Compound  Symmetry  System  Method  Remark  Result
bare anatase TiO2(101)  -  C atom (bonded to H, N and C; one of 2 alike) of intact adsorbed pyrrole, coverage 0.86 per nm²  r²SCAN+rVV10  -  bond length C-H 1.08 Å; bond length C-N 1.37 Å; bond length C-C 1.37 Å; height above the adsorbate-free surface's top heavy atom 2.5 Å
PF2 on the (100) surface of rhodium  -  -  RPBE//rev-vdW-DF2  the same calculation in rev-vdW-DF2 missed its lab check  formation energy (against HF(g), PH3(g) and H2(g)) -2.19 eV
dried amorphous SiO2, with strained, exposed Si and 1.4 free OH per nm²  -  N atom (in C2H8NSi; bonded to 2 C and Si) of reacted SiH3(NMe2) (split into C2H8NSi (on O) and H (on Si)), coverage 0.69 per nm²  r²SCAN ΔSCF on r²SCAN+rVV10 geometries  its lab check passed, but had no case like this; one small patch, and a learned potential made the glass; the surface is metastable, as it has a lower form; other products may be lower  core-level N 1s binding energy (from the vacuum level of the adsorbate-free surface, calibrated to one measured line) 404.31 eV
θ-Al2O3  C2/m  N on O's site next to a vacancy of Al, charge -2, spin 1, on the Al site with 4 O at a mean 1.77 Å and the O site with 3 Al at a mean 1.83 Å, about Cs symmetry, nucleus: N with 2 Al at 1.93 Å, part of the defect and with the most spin  PBEsol on HSE06 geometries  -  isotropic ¹⁴N hyperfine coupling a 24.0 MHz; axial ¹⁴N hyperfine coupling b (A∥ = a + 2b) -19.7 MHz; quadrupole coupling eQVzz/h of ¹⁴N -5.93 MHz; net spin on the atom (in its Voronoi cell) 1.657 electrons